With rev-vdW-DF2//r2SCAN+rVV10, we obtain for AlMeCl2 adsorbed on α-cristobalite SiO2(101) with 2.4 OSiMe3 and 2.4 OH per nm² (adsorbed as the whole molecule, 0.61 per square nanometre) (remark: not checked against measurements; distant slab atoms move, so it may depend on the cell's size; one of several forms of this termination; counts from the monomer, though the vapour can be largely dimers) an adsorption energy, defined as E(adsorbate/surface) − E(surface) − E(free adsorbate) of -1.19 eV.